Simulation summary

crystal  symmetry  case  functional  computed bandgap energy [eV]
W3Mo2  Fmmm, orthorhombic  -3.6% (100) biaxial strain, out-of-plane dimension fixed  DFT-PBE  0.0